Computed values

formula	space group	system	functional	result
L12 TiCo₃	No. 221	Ge substitutional on Ti (Ge_Ti), 25% Ge-doped	WC	density of electronic states g(E) within roughly 0.4 eV on either side of the Fermi level 1.350 states/eV per atom; spin polarization around the Fermi energy -43.34 %; net spin magnetization integrated over the cell 9.937 Bohr magnetons; maximum atom-resolved spin moment 0.953 Bohr magnetons
HfAuCu₄	No. 216	neutral vacancy on the Au sublattice (V_Au), 24-atom supercell	r²SCAN	density of electronic states g(E) within roughly 0.4 eV on either side of the Fermi level 0.439 states/eV per atom